DFT results

At the LDA level, Al2CS (space group R3m) (remark: doubtful: it includes the strain energy of another functional's geometry) shows a formation energy from the elements of -0.52 eV/atom.